Computed values

gaseous Cu(hfac)(NH3), hfac: hexafluoroacetylacetonato; PBE0-D3(BJ); shortest Cu-O distance (centre to ligand): 1.864 Å; longest Cu-O distance (centre to ligand): 2.184 Å; Cu-N distance (centre to ligand): 1.920 Å; intrinsic atomic orbital charge on the central Cu: 0.65 e; Bader charge on the central Cu: 0.66 e
gaseous Cu(acac)(NCMe), name: (acetonitrile)(acetylacetonato)copper; ωB97X-D3(BJ); shortest Cu-O distance (center to ligand): 1.974 Å; longest Cu-O distance (center to ligand): 1.993 Å; Cu-N distance: 1.877 Å; smallest N-Cu-O angle: 130 degrees; largest N-Cu-O angle: 135 degrees; O-Cu-O angle: 96 degrees
gaseous Cu(acac)⁻, doublet, anion of: (acetylacetonato)copper; ωB97X-D3(BJ); shortest Cu-O distance (center to ligand): 2.105 Å; longest Cu-O distance (center to ligand): 2.114 Å; O-Cu-O angle: 90 degrees
gaseous Cu(hfac)2(NMe3), hfac: hexafluoroacetylacetonato; PBE0-D3(BJ); shortest Cu-O distance (centre to ligand): 1.940 Å; longest Cu-O distance (centre to ligand): 2.186 Å; Cu-N distance (centre to ligand): 2.056 Å; intrinsic atomic orbital charge on the central Cu: 1.29 e; Bader charge on the central Cu: 1.26 e